When the S-Zr pair (S_O–Zr_Hf) in monoclinic HfO2 (P2_1/c, monoclinic) (charge -1, spin 1/2, on the O site with 3 Hf at a mean 2.08 Å, about C1 symmetry, nucleus: Hf with 7 O at 2.05 to 2.25 Å, 3.3 Å from the atom with the most spin) is calculated with HSE06 (remark: hardly checked against measurements for such a metal; the isotropic part lacks core polarization), the ¹⁷⁷Hf principal hyperfine coupling constant (smallest in magnitude) is 5.14 MHz, the principal component of A(¹⁷⁷Hf) with the second-largest magnitude is 5.79 MHz and the principal component of A(¹⁷⁷Hf) with the largest absolute value is 6.41 MHz.